Relaxed structures from a DFT study of an ordered monolayer of the amine C4H11N (R-NH2 → RNH2*, R = butyl) on bare Ta(110)

They can include metastable forms, forms that only their symmetry keeps from distorting, and reference structures, such as a clean host or a free molecule. Many lattices were held, and may come from another functional. Learned potentials proposed many of the starting structures, and made any amorphous part.

A slab (8 C, 22 H, 2 N and 20 Ta atoms), relaxed in rev-vdW-DF2 with the first 10 atoms held:
52
Lattice="6.6556 5.3786 0 -3.8032 2.6893 0 0 0 36" pbc="T T F"
Ta -1.902 1.345 1
Ta 0.951 1.345 1
Ta 0 4.034 1
Ta 2.852 4.034 1
Ta 1.902 6.723 1
Ta 0 0 3.329
Ta -0.951 2.689 3.329
Ta 1.902 2.689 3.329
Ta 0.951 5.379 3.329
Ta 3.803 5.379 3.329
Ta 0.949 1.343 5.634
Ta 2.854 4.035 5.633
Ta 1.896 6.707 5.648
Ta -1.895 1.36 5.651
Ta -0.001 4.033 5.672
Ta 1.897 2.692 7.84
Ta 3.807 5.389 7.851
Ta 2.845 8.056 7.851
Ta -0.955 2.721 8.126
Ta 0.956 5.346 8.122
H -1.152 1.381 10.405
N -0.973 2.401 10.442
N 0.917 5.668 10.433
H 1.17 6.674 10.437
H -0.092 5.605 10.627
H 0.014 2.537 10.697
H -2.907 2.763 11.107
H 1.58 3.84 11.209
H -1.82 4.157 11.197
H 2.768 5.147 11.238
C -1.881 3.07 11.392
C 1.702 4.919 11.429
H 5.598 6.05 12.647
C -1.599 2.76 12.863
C 1.301 5.229 12.87
H 0.2 5.159 12.954
H 3.884 6.332 12.964
H -0.576 3.094 13.121
H 1.555 6.282 13.105
C -1.756 1.288 13.244
H -2.285 3.369 13.484
H 1.698 3.25 13.635
H 3.039 4.377 13.838
C 1.94 4.298 13.899
C 5.139 6.419 14.733
H -0.501 1.356 15.029
H 5.03 5.355 14.996
H -2.231 1.611 15.35
C 1.484 4.586 15.329
H 0.388 4.494 15.423
H 1.758 5.611 15.632
H 1.943 3.892 16.049

A slab (8 C, 22 H, 2 N and 20 Ta atoms), relaxed in rev-vdW-DF2 with the first 10 atoms held:
52
Lattice="-6.6556 2.6893 0 -0.9508 -5.3786 0 0 0 36" pbc="T T F"
Ta -2.852 -4.034 1
Ta -6.656 -1.345 1
Ta -3.803 -1.345 1
Ta -0.951 -1.345 1
Ta -4.754 1.345 1
Ta -4.754 -2.689 3.329
Ta -1.902 -2.689 3.329
Ta -5.705 0 3.329
Ta -2.852 0 3.329
Ta 0 0 3.329
Ta -2.853 -4.037 5.64
Ta -6.647 -1.353 5.657
Ta -3.808 -1.357 5.651
Ta -0.938 -1.332 5.657
Ta -4.756 1.348 5.667
Ta -1.874 -2.71 7.828
Ta -2.863 -0.007 7.842
Ta -5.699 -0.022 7.871
Ta -7.598 -2.675 8.108
Ta -4.75 -2.676 8.096
H -0.514 -1.391 10.281
N -4.427 -2.615 10.449
H -3.393 -2.617 10.375
N -0.108 -0.445 10.418
H -4.689 -3.532 10.839
H -5.805 2.102 10.754
H -4.363 -0.596 10.92
H -5.949 -1.319 11.114
H -1.95 0.273 11.056
H -1.546 -4.001 11.348
C -4.876 -1.499 11.309
C -0.9 0.315 11.405
C -4.62 -1.696 12.801
H -1.124 -1.276 12.849
C -0.763 -0.228 12.825
H -3.531 -1.714 13.001
H -5.002 -2.689 13.116
H -6.346 2.418 13.096
H -4.9 0.377 13.348
H -6.374 -0.588 13.39
C -5.297 -0.613 13.642
H -2.587 0.614 13.63
H -2.12 -3.73 13.82
C -1.509 0.597 13.874
C -5.125 -0.817 15.146
C -1.3 0.061 15.29
H -1.628 -0.989 15.369
H -4.062 -0.801 15.433
H -5.537 -1.791 15.459
H -0.233 0.093 15.568
H -5.642 -0.034 15.724
H -1.858 0.646 16.037

A slab (8 C, 22 H, 2 N and 20 Ta atoms), relaxed in rev-vdW-DF2 with the first 10 atoms held:
52
Lattice="6.6556 5.3786 0 -3.8032 2.6893 0 0 0 36" pbc="T T F"
Ta -1.902 1.345 1
Ta 0.951 1.345 1
Ta 0 4.034 1
Ta 2.852 4.034 1
Ta 1.902 6.723 1
Ta 0 0 3.329
Ta -0.951 2.689 3.329
Ta 1.902 2.689 3.329
Ta 0.951 5.379 3.329
Ta 3.803 5.379 3.329
Ta 0.951 1.349 5.632
Ta -0.007 4.025 5.647
Ta 2.856 4.044 5.636
Ta 1.899 6.72 5.634
Ta 4.756 6.72 5.686
Ta -0.028 0.023 7.831
Ta 1.89 2.729 7.847
Ta 0.935 5.377 7.862
Ta -0.941 2.685 8.116
Ta 3.794 5.35 8.12
H -0.944 4.124 10.319
N -1.081 3.101 10.435
N 3.825 5.547 10.44
H 4.786 5.917 10.513
H 3.169 6.339 10.534
H -2.068 2.969 10.699
H 0.858 2.813 11.126
H 4.251 3.651 11.191
H 2.551 4.134 11.29
C 3.583 4.495 11.446
H -0.252 1.494 11.517
C -0.168 2.598 11.478
H 2.867 6.905 12.684
C -0.433 3.219 12.847
H -0.355 4.321 12.756
C 3.796 4.966 12.886
H 4.824 5.359 12.996
H -1.48 3.012 13.145
H 1.781 5.624 13.227
C 2.803 6.022 13.349
H 1.558 2.928 13.631
H 3.726 4.091 13.56
C 0.515 2.734 13.942
H 0.428 1.635 14.043
C 3.026 6.457 14.796
H 4.035 6.882 14.929
H 2.296 7.219 15.113
H 0.354 4.493 15.222
C 0.247 3.397 15.292
H 2.935 5.6 15.484
H -0.777 3.187 15.644
H 0.946 3.042 16.065

A slab (4 C, 11 H, 1 N and 12 Ta atoms), relaxed in rev-vdW-DF2 with the first 6 atoms held:
28
Lattice="4.754 2.6893 0 -3.8032 2.6893 0 0 0 36" pbc="T T F"
Ta -1.902 1.345 1
Ta 0.951 1.345 1
Ta 0 4.034 1
Ta 0 0 3.329
Ta -0.951 2.689 3.329
Ta 1.902 2.689 3.329
Ta 0.944 1.336 5.663
Ta 0.006 4.042 5.661
Ta 2.852 4.033 5.658
Ta -0.939 2.699 7.867
Ta 1.9 2.667 7.866
Ta 4.741 2.692 8.123
N -3.659 2.617 10.446
H -2.679 2.913 10.562
H 1.038 4.293 10.628
H -0.726 1.732 11.016
H 2.985 2.991 11.179
C -0.746 0.677 11.355
H -2.013 3.473 12.559
C -0.358 0.578 12.831
H 0.942 2.302 12.853
H 0.614 4.891 13.141
C 0.982 1.24 13.163
H -1.156 1.054 13.434
C 1.341 1.145 14.646
H 2.312 1.618 14.86
H -2.402 2.782 14.972
H 0.58 1.64 15.271

A slab (4 C, 11 H, 1 N and 12 Ta atoms), relaxed in rev-vdW-DF2 with the first 6 atoms held:
28
Lattice="4.754 2.6893 0 -3.8032 2.6893 0 0 0 36" pbc="T T F"
Ta -1.902 1.345 1
Ta 0.951 1.345 1
Ta 0 4.034 1
Ta 0 0 3.329
Ta -0.951 2.689 3.329
Ta 1.902 2.689 3.329
Ta -1.901 1.348 5.654
Ta 0.942 1.338 5.65
Ta 0.007 4.045 5.668
Ta -0.956 2.696 7.867
Ta 1.884 2.671 7.851
Ta 0.019 0.027 8.118
N 0.793 5.235 10.435
H 0.548 4.234 10.496
H 3.728 3.072 10.615
H -1.993 2.353 11.103
H 1.14 1.29 11.221
C -2.9 2.916 11.396
H 0.255 3.575 12.575
H 1.97 3.228 12.815
C -3.263 2.649 12.858
H -0.308 0.609 13.155
C 1.143 3.878 13.162
H -2.406 2.958 13.488
C 0.874 3.629 14.645
H 0.607 2.578 14.838
H 0.042 4.257 15.006
H 1.759 3.87 15.257

A slab (4 C, 11 H, 1 N and 12 Ta atoms), relaxed in rev-vdW-DF2 with the first 6 atoms held:
28
Lattice="4.754 2.6893 0 -3.8032 2.6893 0 0 0 36" pbc="T T F"
Ta -1.902 1.345 1
Ta 0.951 1.345 1
Ta 0 4.034 1
Ta 0 0 3.329
Ta -0.951 2.689 3.329
Ta 1.902 2.689 3.329
Ta -1.901 1.348 5.658
Ta 0.937 1.331 5.664
Ta 0.007 4.048 5.659
Ta -0.96 2.726 7.866
Ta 1.876 2.685 7.856
Ta 0.956 5.371 8.121
N -0.184 0.145 10.443
H 3.558 3.029 10.473
H 0.297 1.023 10.674
H 1.153 3.488 10.794
C 1.113 4.427 11.383
H -2.625 1.928 11.771
H -0.904 4.148 12.046
C 0.095 4.278 12.51
H 0.459 2.171 12.804
H 3.849 2.52 13.107
C 0.381 3.086 13.423
H 1.369 3.213 13.902
H -1.684 2.733 14.037
C -0.692 2.889 14.495
H -0.473 2.018 15.132
H -0.766 3.773 15.149

A slab (8 C, 22 H, 2 N and 28 Ta atoms), relaxed in rev-vdW-DF2 with the first 14 atoms held:
60
Lattice="8.5572 8.0679 0 -3.8032 2.6893 0 0 0 36" pbc="T T F"
Ta -1.902 1.345 1
Ta 0.951 1.345 1
Ta 0 4.034 1
Ta 2.852 4.034 1
Ta 1.902 6.723 1
Ta 4.754 6.723 1
Ta 3.803 9.412 1
Ta 0 0 3.329
Ta -0.951 2.689 3.329
Ta 1.902 2.689 3.329
Ta 0.951 5.379 3.329
Ta 3.803 5.379 3.329
Ta 2.852 8.068 3.329
Ta 5.705 8.068 3.329
Ta 0.951 1.346 5.617
Ta 0.011 4.048 5.669
Ta 2.857 4.044 5.653
Ta 1.9 6.726 5.664
Ta 4.753 6.72 5.655
Ta 3.795 9.401 5.656
Ta 6.641 9.394 5.683
Ta -3.796 2.685 7.839
Ta -0.94 2.698 7.845
Ta 1.888 2.697 7.845
Ta 3.786 5.407 7.883
Ta 2.842 8.065 7.891
Ta 0.948 5.366 8.126
Ta 5.688 8.044 8.133
N 5.93 8.395 10.436
H 6.18 9.394 10.354
N 0.64 5.569 10.455
H 0.982 6.539 10.532
H 0.795 2.803 10.64
H -0.384 5.609 10.55
H 6.796 7.916 10.717
H 3.889 8.286 10.928
H 2.302 4.659 11.332
H 4.878 6.051 11.343
C 1.217 4.727 11.531
C 4.86 8.193 11.45
C 0.586 3.346 11.584
H -0.517 3.446 11.618
H -3.095 3.284 11.856
C 4.957 6.834 12.125
H 4.918 8.988 12.219
H 1.092 5.228 12.512
H 5.953 6.723 12.596
H 2.879 6.763 12.695
C 0.46 1.124 12.792
C 1.066 2.527 12.782
H 2.17 2.451 12.759
H -0.641 1.173 12.863
H 3.85 4.472 13.189
C 3.866 6.653 13.18
H -2.976 3.212 13.639
H 0.821 3.052 13.724
C 3.942 5.309 13.902
H 3.935 7.472 13.92
H 4.904 5.193 14.428
H 3.137 5.201 14.646

A slab (8 C, 22 H, 2 N and 28 Ta atoms), relaxed in rev-vdW-DF2 with the first 14 atoms held:
60
Lattice="-9.5081 2.6893 0 -0.9508 -5.3786 0 0 0 36" pbc="T T F"
Ta -2.852 -4.034 1
Ta -9.508 -1.345 1
Ta -6.656 -1.345 1
Ta -3.803 -1.345 1
Ta -0.951 -1.345 1
Ta -7.606 1.345 1
Ta -4.754 1.345 1
Ta -7.606 -2.689 3.329
Ta -4.754 -2.689 3.329
Ta -1.902 -2.689 3.329
Ta -8.557 0 3.329
Ta -5.705 0 3.329
Ta -2.852 0 3.329
Ta 0 0 3.329
Ta -2.847 -4.026 5.646
Ta -3.814 -1.349 5.646
Ta -7.609 1.342 5.647
Ta -9.506 -1.353 5.664
Ta -6.66 -1.336 5.662
Ta -0.944 -1.332 5.664
Ta -4.761 1.339 5.667
Ta -7.606 -2.692 7.849
Ta -2.867 0.007 7.848
Ta -4.762 -2.712 7.882
Ta -1.9 -2.645 7.863
Ta -8.579 0.018 7.863
Ta -0.952 -5.36 8.129
Ta -5.697 -0.035 8.128
N -1.216 -5.034 10.436
H -1.581 -4.069 10.386
N -5.765 0 10.453
H -6.084 0.978 10.538
H -6.561 -0.599 10.709
H -1.068 -0.25 10.684
H -4.51 -2.336 10.82
H -3.702 0.092 10.79
H -8.697 -2.202 10.97
C -4.601 -0.243 11.344
H -8.5 0.799 11.267
C -9.657 -2.446 11.466
H -2.325 -1.878 11.721
C -4.463 -1.707 11.734
C -8.654 1.541 12.077
H -9.827 -1.695 12.261
H -4.684 0.377 12.258
H -3.188 -4.14 12.405
H -5.317 -2.001 12.377
C -3.144 -1.962 12.464
H -9.636 1.303 12.532
H -6.586 1.679 12.706
H -7.317 -0.747 13
C -3.075 -3.329 13.142
C -7.568 1.418 13.147
H -2.97 -1.169 13.217
H -2.115 -3.474 13.664
C -7.506 0.023 13.767
H -3.881 -3.442 13.887
H -7.748 2.168 13.939
H -8.46 -0.23 14.258
H -6.709 -0.054 14.523

A slab (8 C, 22 H, 2 N and 28 Ta atoms), relaxed in rev-vdW-DF2 with the first 14 atoms held:
60
Lattice="0 8.0679 0 -6.6556 2.6893 0 0 0 36" pbc="T T F"
Ta -1.902 1.345 1
Ta -5.705 4.034 1
Ta -2.852 4.034 1
Ta 0 4.034 1
Ta -3.803 6.723 1
Ta -0.951 6.723 1
Ta -4.754 9.412 1
Ta 0 0 3.329
Ta -3.803 2.689 3.329
Ta -0.951 2.689 3.329
Ta -4.754 5.379 3.329
Ta -1.902 5.379 3.329
Ta -5.705 8.068 3.329
Ta -2.852 8.068 3.329
Ta -1.9 1.336 5.648
Ta -2.839 4.043 5.648
Ta -5.723 4.022 5.66
Ta -0.003 4.044 5.651
Ta -3.803 6.728 5.651
Ta -0.95 6.72 5.685
Ta -4.75 9.407 5.662
Ta -3.771 2.719 7.848
Ta -4.791 5.391 7.838
Ta -0.956 2.691 7.872
Ta -5.734 8.081 7.909
Ta -2.829 8.065 7.882
Ta -1.897 5.372 8.133
Ta -0.026 8.019 8.136
H -5.577 3.742 10.317
H -3.216 5.986 10.337
N -2.319 5.477 10.427
H -0.544 1.079 10.54
N -6.396 3.124 10.455
H -2.767 3.453 10.775
H -1.651 6.165 10.793
H -5.469 8.524 10.959
H -4.257 9.782 11.087
H -0.358 3.848 11.332
C -2.455 4.333 11.369
C -5.136 9.356 11.61
C -6.229 10.408 11.707
H -0.543 7.251 11.956
C -1.146 4.045 12.088
H -3.249 4.548 12.112
H -4.169 6.831 12.336
H -2.83 7.997 12.281
H -1.506 1.951 12.485
H -6.002 3.029 12.541
H -0.834 4.945 12.652
C -3.712 7.683 12.866
C -4.711 8.833 12.982
C -1.262 2.867 13.055
H -5.772 5.192 13.219
H -5.597 8.498 13.552
H -4.267 9.66 13.567
H -2.116 3.034 13.738
C -6.646 5.344 13.875
H -3.368 7.329 13.85
H -0.073 1.78 14.539
H -6.432 6.222 14.506
